## low-density amorphous structure of InGaZnO4 at 4.75 grams per cubic centimetre, O atom (bonded to 2 In and 1 Ga; 2.86 Å from the defect) at an O vacancy (charge 0; the missing O was bonded to 2 In and 1 Ga; nearest metals In at 1.7 Å, Ga at 1.7 Å, In at 1.8 Å, Zn at 3.4 Å and In at 3.8 Å)
DFT-r2SCAN results
remark: not checked against measurements; a learned potential made the glass; with the core hole its sign may differ
O 1s binding energy shift in the initial-state approximation, relative to the O mean in the pristine film: 0.28 eV
initial-state contribution to the O 1s binding energy shift, referenced to the same atom with no defect present: 0.09 eV